DFT results

Q: What does r2SCAN give for orthorhombic ScRu₅Ga₆ (No. 71)?
A: The worst-axis resistivity scaling figure of merit ρ0 × λ is 26.5 ×10⁻¹⁶ Ω m².